Simulation summary

Compound	Space group	Case	Method	Lowest zone-center optical phonon frequency (negative if imaginary) [cm-1]
Tl3AsSe3	R3m	at 1 GPa	r²SCAN	18.77